DFT results

Formula	Space group	Functional	Computed onset above band gap [eV]	Onset of direct absorption at 10 per μm [eV]	Direct absorption at 589 nm [per μm]	Efficiency of an ideal solar cell 0.5 μm thick by direct absorption [%]
Ba3InBi3	Cmce	r2SCAN+rVV10 shifted to the HSE06 gap	0.38	1.49	29	10.4